{"compound": "Ag2TeF6", "space_group": "R-3, no. 148", "method": "r2SCAN+D3(BJ)", "frequency of the lowest Γ-point optical mode (negative values denote imaginary frequencies) [1/cm]": -184.4}
{"compound": "ZrAg2SeTe2", "space_group": "Cmc21, no. 36", "method": "r2SCAN", "enthalpy of formation [eV per atom]": -0.62}
{"compound": "AlGaNAs", "space_group": "Cc, no. 9", "method": "PET-OMat-S (machine-learned potential)", "cell volume per atom [A^3/atom]": 16.3}
{"compound": "AgCu5Si", "space_group": "P4/mmm, no. 123", "method": "PET-OMat-S (machine-learned potential)", "bulk modulus [GPa]": 123}